Simulation summary

AlCdSbTe (R3m) / r2SCAN+rVV10 / Eb (hydrogenic donor): 11.2 meV / effective Bohr radius of a hydrogenic donor: 57.4 Å / ε_static (point-charge screening): 11.2
Ca2Sb2O7 (Imma), (010) surface, against: GaN / HSE06, as a correction to r2SCAN (remark: a learned potential puts a cut that couldn't be used 0.31 J/m² lower) / IP (HSE06): 5.99 eV / EA (HSE06): 2.13 eV
Zr4BN2(130) slab (Cmcm) / r2SCAN meta-GGA (remark: on (130), O next to Zr, H to B and Zr) / final-state energy for H2O dissociation onto adjacent sites (r2SCAN): -2.90 eV
BiGeTe3 (P-31m), neutral Ge vacancy (V_{Ge}), in the germanium-rich limit / r2SCAN+rVV10 / formation energy: 1.69 eV
ordered Hg0.25Zn0.75Se (Pmn21), As-for-Se substitution (As_{Se}) / r2SCAN+rVV10, against HSE06's band edges / defect acceptor level above the valence band edge: 0.39 eV / trap depth of the deepest defect level, relative to the nearest band edge: 0.39 eV
Ga2Sm5Te2 (Cmce) / r2SCAN meta-GGA / shear modulus of elasticity: 30 GPa / elastic modulus: 78 GPa
wurtzite GaN (P63mc) / r2SCANh / net magnetization: 0.00 Bohr magnetons per atom
rock-salt BaPo / HSE06 with spin-orbit coupling where it matters, averaged at 300 K, over all directions / average hole effective mass (HSE06): 0.38 mₑ
AlGa2InO6 (C2/c) / HSE06 hybrid DFT / computed minimum direct energy gap: 3.92 eV / density ρ: 5.69 g/cm³ / decomposition energy ΔEd (compound minus competing phases): 39 meV atom⁻¹
hexagonal GaYO3 (P63cm) / G₀W₀@r2SCAN, before the exciton / computed QP gap Eg (G₀W₀, no e–h interaction): 5.37 eV
AlIn15Ir32B32(11-1) slab (C2/m) / r2SCAN meta-GGA / E_surf: 1.36 J/m2
theta-TaN, dilute-limit Ir incorporation / r2SCAN meta-GGA / solution energy of Ir on the Ta site: 3.56 eV / heat of solution of iridium on the tantalum sublattice at the solubility limit: 4.04 eV / misfit volume of substitutional iridium on the tantalum sublattice: 0.8 Å³
GaNiCe (Pnma) / r2SCAN meta-GGA / shear modulus of elasticity: 31 GPa / elastic modulus: 80 GPa
ZnIn2SiN4 (I-42m) / r2SCAN meta-GGA / volume: 12.7 Å³/atom
CaCu5-type YCu5 (P6/mmm), (11-21) surface / r2SCAN meta-GGA / E_surf: 1.53 J/m2
TaHf2C3 (C2/m), neutral C vacancy (V_{C}), in the carbon-rich limit / r2SCAN meta-GGA / formation energy: 1.28 eV